Computed values

We ran GGA-PBE on SnWO5 (space group Pm) (at 15 GPa) and found that its longest center-to-vertex distance in the O coordination polyhedron is 2.108 Å and its (V − V0)/V0 is -12.06 %.
When TaNbO5 (space group Pmn21) is calculated with r²SCAN, the longest center-to-vertex distance in the O coordination polyhedron is 2.230 Å.